Computed values

r²SCAN with HSE06 band edges predicts that Pd at an interstitial site (Pd_i) in cubic La2O3 (Ia-3, No. 206) (in the growth that favours it most, with chemical potentials relative to the elements of 0 eV for Pd) (remark: a lower state may be missing; an unsure finite-size correction; not checked against measurements) has an E_f(q = +4, EF = E_VBM) of -3.99 eV. HSE predicts that Ba-site Ru (Ru_Ba) in rhombohedral TiBaO3 (R3m, No. 160) (with the pure elements as reservoirs) (remark: not converged with the cell's size; a hybrid suits this metal reservoir poorly; not checked against measurements) has an E_f(q = -1, EF = E_VBM) of 10.68 eV.